Crystal  Symmetry  System  Functional  Remark  Highest-frequency Γ mode without LO–TO splitting [1/cm]
Ga5AlN6  Cmmm  -  GGA-PBEsol  without LO-TO splitting  626
PoO2 (polonium dioxide)  #225  -  HISS+SOC  without LO-TO splitting  486
Ca3SeC3  Cmmm  +1.5% uniaxial strain along [010]  PBEsol+D4  without LO-TO splitting  1661
ZnI2 (zinc iodide)  #164  -  r2SCAN+D3(BJ)  without LO-TO splitting  161
intermetallic CaCdLaAg  #99  -  PET-OMat-S (machine-learned potential)  without LO-TO splitting  153
ordered CdS0.2Te0.8  #160  -1.6% strain applied along the [1-100] axis  r²SCAN  without LO-TO splitting  268
magnesium cobalt germanide (MgCoGe)  #129  -  DFT-LDA  without LO-TO splitting  310
Fe2P-type Pd2Ge  -  (0001) biaxial strain, ε = +3%  SevenNet-l3i5 (machine-learned potential)  without LO-TO splitting  203
K2TeBr4I2  #87  -  HISS  without LO-TO splitting  176
BeHg3TeS3  R3m  -2.4% uniaxial strain along [1-100], other dimensions held  GGA-PBEsol  without LO-TO splitting  528
α-Ti  P63/mmc  -  DFT-LDA  without LO-TO splitting  216
CdPb3S2Se2  #25  -  PET-OMAD-S (machine-learned potential)  without LO-TO splitting  193
intermetallic NbAu2  #191  12 GPa  optB86b-vdW  without LO-TO splitting  195
cerium iron germanide (CeFeGe3)  #107  5 GPa  PET-OMat-S (machine-learned potential)  without LO-TO splitting  337
Zn3Se2Te  #44  -  DFT-LDA  without LO-TO splitting  228
intermetallic NbRhPb  #216  -  PET-OMAD-S (machine-learned potential)  without LO-TO splitting  203